[PBE0-D3(BJ) on a saddle from the learned potential OrbMol-v2] gas-phase silylation reaction MoF6 + SiH4 → Mo(SiH3)F5 + HF (remark: not checked against measurements; DFT didn't confirm this saddle): singlet transition-state energy without ZPE relative to the free reactants = 165.7 kJ mol⁻¹
[PW6B95-D3(BJ) on a saddle from the learned potential OrbMol-v2] gas-phase ligand-exchange reaction IrF6 + Zn(C2H5)2 → Ir(C2H5)F5 + Zn(C2H5)F (remark: not checked against measurements; DFT didn't confirm this saddle; strong spin-orbit coupling is left out): transition-state electronic energy relative to the separated reactants (quartet path, step 1 of 2) = -174.6 kJ/mol
[r²SCAN-D4 on a saddle from the learned potential OrbMol-v2] gas-phase protolysis Ru(C2H5)Cp(CO)2 + HCOOH → Ru(HCOO)Cp(CO)2 + C2H6 (remark: not checked against measurements; DFT didn't confirm this saddle): TS electronic energy relative to the isolated reactants (singlet surface, step 2 of 2) = 107.2 kJ mol⁻¹
[r²SCAN-D4 on a saddle from the learned potential OrbMol-v2] bimolecular oxidative-addition reaction between RhCl(PF3)(g) and SiH4(g) producing RhH(SiH3)Cl(PF3)(g) (remark: not checked against measurements; DFT didn't confirm this saddle): TS electronic energy relative to the isolated reactants (singlet surface, step 2 of 2) = -92.7 kJ mol⁻¹
[r²SCAN-D4 on a saddle from the learned potential OrbMol-v2] gas-phase ligand-exchange reaction RhCl3 + Si2H6 → RhHCl2 + SiH3SiH2Cl (remark: not checked against measurements; DFT didn't confirm this saddle; a ground state's spin is unsure): singlet transition-state energy without ZPE relative to the free reactants = -154.3 kJ mol⁻¹
[PBE0-D3(BJ) on a saddle from the learned potential OrbMol-v2] gas-phase ligand exchange Pt(CH3)2(cod) + AlH3 → PtH(CH3)(cod) + AlH2(CH3), cod: 1,5-cyclooctadiene (remark: not checked against measurements; DFT didn't confirm this saddle): TS electronic energy relative to the isolated reactants (singlet surface, step 2 of 2) = -93.3 kJ mol⁻¹
[PW6B95-D3(BJ) on a saddle from the learned potential OrbMol-v2] gas-phase reaction between In(CH3)3 and SiCl2 yielding the insertion product In(SiCl2CH3)(CH3)2 (remark: not checked against measurements; DFT didn't confirm this saddle): singlet transition-state energy without ZPE relative to the free reactants = -23.9 kJ mol⁻¹
[PW6B95-D3(BJ) on a saddle from the learned potential OrbMol-v2] bimolecular oxidative-addition reaction between Pt(PF3)3(g) and SiH4(g) producing PtH(SiH3)(PF3)3(g) (remark: not checked against measurements; DFT didn't confirm this saddle): TS electronic energy relative to the isolated reactants (singlet surface, step 2 of 2) = -13.4 kJ mol⁻¹
[r²SCAN-D4 on a saddle from the learned potential OrbMol-v2] the gas-phase silylation TaI5 + Si2H6 → Ta(SiH3)I4 + SiH3I (remark: not checked against measurements; DFT didn't confirm this saddle): singlet transition-state energy without ZPE relative to the free reactants = 109.7 kJ mol⁻¹
[ωB97M-V on a saddle from the learned potential OrbMol-v2] the gas-phase ligand exchange IrCl(CO)3 + Al(CH3)3 → Ir(CH3)(CO)3 + Al(CH3)2Cl (remark: not checked against measurements; DFT didn't confirm this saddle): singlet transition-state energy without ZPE relative to the free reactants = -35.8 kJ mol⁻¹
[PW6B95-D3(BJ) on a saddle from the learned potential OrbMol-v2] gas-phase ligand-exchange reaction MoOCl4 + BH3 → MoH(O)Cl3 + BH2Cl (remark: not checked against measurements; DFT didn't confirm this saddle): TS electronic energy relative to the isolated reactants (singlet surface, step 2 of 2) = -66.7 kJ mol⁻¹
[PBE0-D3(BJ) on a saddle from the learned potential OrbMol-v2] gas-phase oxidative addition RhCp + H2 → RhH2Cp (remark: not checked against measurements; DFT didn't confirm this saddle): transition-state electronic energy relative to the separated reactants (triplet path, step 1 of 2) = -2.4 kJ/mol, transition-state electronic energy relative to the separated reactants (triplet path, step 2 of 2) = -58.7 kJ/mol